Calculated properties

* ZrF4 (β polymorph), (-111) surface, reaction Zr(C2H5)* + F* + C2H6(g) → Zr(C2H5)2* + HF(g) at a top Zr atom (originally bonded to 6 F), A = 1.80 nm² per surface cell: HSE06-D3(BJ)//r2SCAN+rVV10 (remark: not checked against measurements) ΔE_uptake of the ligand 2.71 eV
* Mo(110) with an adatom, reaction Mo(hfac)* + Hhfac(g) → Mo(hfac)2* + 0.5 H2(g) at the added Mo atom (originally bonded to 4 Mo), 1.75 nm² cell: rev-vdW-DF2//r2SCAN+rVV10 (remark: not checked against measurements; a state may be metastable) ΔE_uptake of the ligand -3.97 eV
* β-Ga2O3(010) slab with a fluorinated surface holding 11.6 F per nm², reaction Ga* + F* + H2(g) → GaH* + HF(g) at a top Ga atom (originally bonded to 3 F and 2 O), A = 1.37 nm² per surface cell: RPBE//r2SCAN+rVV10 (remark: not checked against measurements; a state may be metastable; the surface is metastable, as it has a lower form) ΔE_uptake of the ligand 0.16 eV
* fluorinated (-111)-oriented slab of monoclinic HfO2 with 18.3 × 10¹⁴ fluorine atoms per cm², reaction HfH* + F* + H2(g) → HfH2* + HF(g) at a top Hf atom (originally bonded to already come out onto the surface, 6.3 Å from its site, and has 6 F), rebuilt surface, 1.31 nm² simulation cell: ωB97M-V//r2SCAN+rVV10 (remark: not checked against measurements; the surface has many rebuilt forms, and lower ones may exist; the surface is metastable, as it has a lower form) ΔE_uptake of the ligand 2.06 eV